{"formula": "ZrSnGe4Si2O16", "sg": "Cm", "xc": "DFT-PBE", "remark": "doubtful: it includes the strain energy of another functional's geometry", "formation energy referenced to the Pm phases of SnGe2SiO8 and ZrGe2SiO8 [meV atom⁻¹]": 3.991}